Calculated properties

Calculations on the neutral V_Al defect in monoclinic ordered CuGa0.5Al0.5O2 (C2/m) (biaxially strained by +2.4% in the (10-10) plane, cell of 32 atoms) with LDA+U yield a total magnetization of the cell of 3 μ_B and a largest on-site spin moment of 0.323 μ_B.
With PBE+D3, we obtain for the Cl_O defect (site 3 of 8) in monoclinic ordered Sn0.5Si0.5O2 (P2_1) (site fraction 1/16) (remark: doubtful) a total magnetization of the cell of 0.407 μ_B and a largest on-site spin moment of 0.110 μ_B.
With GGA-PBE, we obtain for the neutral Li_i defect in orthorhombic ordered Hf0.25Zr0.75O2 (Amm2) (24-atom supercell) a total magnetization of the cell of 0.969 μ_B and a largest on-site spin moment of 0.165 μ_B.
With GGA-PBEsol, we obtain for the Sb_Sn defect (site 1 of 2) in monoclinic ordered SnSi1.5Ge0.5N4 (Pm) (site fraction 1/4) (remark: doubtful: the moment doesn't fit the electron count, so bands are partly filled on this k-mesh) a total magnetization of the cell of 0.875 μ_B and a largest on-site spin moment of 0.175 μ_B.
Calculations on the neutral H_i defect in monoclinic ordered PbZr0.5Ti0.5O3 (Pm) (30-atom supercell) with DFT-LDA (remark: doubtful) yield a total magnetization of the cell of 0.000 μ_B and a largest on-site spin moment of 0.000 μ_B.
Calculations on the In_Zn defect in trigonal ZnSiN2 (zinc silicon nitride) (P3m1) (site fraction 1/9) with HSE (remark: doubtful) yield a total magnetization of the cell of 0.000 μ_B and a largest on-site spin moment of 0.000 μ_B.
With GGA-PBE, we obtain for a neutral Ga vacancy (site 1 of 4) in InGa2N3 (P3m1) (36-atom cell) (remark: doubtful) a total magnetization of the cell of 2.999 μ_B.
Calculations on the Cd_Ga defect in rhombohedral ordered Ga0.5Al1.5O3 (R3) (site fraction 1/4) with GGA-PBEsol yield a total magnetization of the cell of 0.999 μ_B and a largest on-site spin moment of 0.102 μ_B.
Calculations on the neutral V_N defect (site 1 of 4) in monoclinic GeSi2N4 (P2_1/m) (28-atom supercell) with RPBE (remark: doubtful) yield a total magnetization of the cell of 0.500 μ_B and a largest on-site spin moment of 0.228 μ_B.
Calculations on the neutral V_Si defect (site 3 of 3) in a sheet of Si3H (32-atom supercell) with RPBE (remark: doubtful) yield a total magnetization of the cell of 0.200 μ_B and a largest on-site spin moment of 0.013 μ_B.
Calculations on the P_O defect in B1 strontium monoxide (site fraction 1/16) with DFT-LDA yield a total magnetization of the cell of 1 μ_B and a largest on-site spin moment of 0.450 μ_B.
Calculations on the neutral N_i defect in monoclinic ScIn3Al2N6 (Cm) (36-atom supercell) with GGA-PBE yield a total magnetization of the cell of 1 μ_B and a largest on-site spin moment of 0.650 μ_B.
Calculations on the As_S defect (site 3 of 3) in trigonal ordered SnS1.5Se0.5 (P3m1) (site fraction 1/12) with PBE+D3(BJ) (remark: doubtful) yield a total magnetization of the cell of 0.108 μ_B and a largest on-site spin moment of 0.020 μ_B.
Calculations on the neutral F_i defect in rutile titanium(IV) oxide (24-atom supercell) with DFT-LDA yield a total magnetization of the cell of 1 μ_B and a largest on-site spin moment of 0.486 μ_B.
Calculations on the neutral Cu_i defect in trigonal In2Ga3AlAs6 (P3m1) (36-atom supercell) with DFT-LDA (remark: doubtful) yield a total magnetization of the cell of 0.000 μ_B and a largest on-site spin moment of 0.000 μ_B.
Calculations on the N_S defect in orthorhombic LaSO (Cmce) (8.33% N substitution) with GGA-PBEsol (remark: doubtful) yield a total magnetization of the cell of 1 μ_B.
Calculations on the neutral V_Br defect in wurtzite lithium bromide (36-atom supercell) with r²SCAN yield a total magnetization of the cell of 0.999 μ_B and a largest on-site spin moment of 0.007 μ_B.
Calculations on the neutral V_Al defect in cubic ordered Ga0.75Al0.25N (P-43m) (32-atom supercell) with r2SCAN+D4 yield a total magnetization of the cell of 3 μ_B and a largest on-site spin moment of 0.476 μ_B.
Calculations on the Sb_Si defect (site 1 of 2) in tetragonal LaSi2TaO8 (I-4m2) (16.7% Sb substitution) with GGA-PBEsol (remark: doubtful) yield a total magnetization of the cell of 0.111 μ_B and a largest on-site spin moment of 0.014 μ_B.
With r2SCAN+D3(BJ), we obtain for the Sc_Mo defect (next to 6 S) in hexagonal MoSSe (P-6m2) (site fraction 1/8) (remark: doubtful) a total magnetization of the cell of 0.932 μ_B.
Calculations on the Ge_Al defect in tetragonal MnAl2Te4 (I-42m) (site fraction 1/8) with GGA-PBE (remark: doubtful) yield a total magnetization of the cell of 0.086 μ_B and a largest on-site spin moment of 4.143 μ_B.
Calculations on the N_O defect in rutile tin(IV) oxide (P4_2/mnm) (site fraction 1/16) with AM05 yield a total magnetization of the cell of 1 μ_B and a largest on-site spin moment of 0.581 μ_B.
Calculations on the neutral V_Al defect (site 1 of 2) in trigonal GaAl2As3 (P3m1) (+1% biaxial strain in the (0001) plane (cubic {111}), 54-atom supercell) with GGA-PBEsol (remark: doubtful) yield a total magnetization of the cell of 0.498 μ_B and a largest on-site spin moment of 0.062 μ_B.
Calculations on the neutral V_Al defect (next to 1 As, 1 P and 2 Sb) in monoclinic Al3PAsSb (Cm) (54-atom supercell) with GGA-PBEsol (remark: doubtful) yield a total magnetization of the cell of 0.391 μ_B and a largest on-site spin moment of 0.043 μ_B.